{"compound": "GaSF", "space_group": "P3m1", "method": "QSGW", "calculated band gap [eV]": 6.15}
{"compound": "V₄SnC₂Se", "space_group": "P6̄m2, No. 187", "method": "rMS-RPBEl", "volume [Å³/atom]": 12.8}